When tantalum substituting for zirconium (Ta_Zr) in VTi3Zr2C6 (P4/mmm) (1-in-8 replacement) is calculated with PBEsol, the substitution energy is -0.49 eV.

We ran PBEsol on the (100) face of PtBaSi3 (I4mm) (8.8 Å thick film) (remark: doubtful) and found that its mean density of states in a window of roughly ±0.2 eV centred on EF is 0.394 states/eV per atom.

When the (010) face of WHfMn2O8 (Cmmm) (7.0 Å thick film) is calculated with HSE06 (remark: not the ground state), the surface formation energy is 0.18 J/m².

When the (100) face of Cu3Pt4 (I4/mmm) (4.1 Å thick film) is calculated with HSE06, the calculated Eg is 0.00 eV.